DD-PBE0 on HSE06 geometries predicts that C on N's site in β-Si3N4 in P63/m (charge 0, spin 1/2, on the N site with 3 Si at a mean 1.73 Å, about C3h symmetry, nucleus: N with 3 Si at 1.73 Å, 5.79 Å from the atom with the most spin, mean of 2 alike) has an isotropic ¹⁴N hyperfine coupling a of 0.29 MHz, an axial ¹⁴N hyperfine coupling b (A∥ = a + 2b) of 0.20 MHz, a quadrupole coupling eQVzz/h of ¹⁴N of -2.30 MHz and a net spin on the atom (in its Voronoi cell) of 0.003 electrons.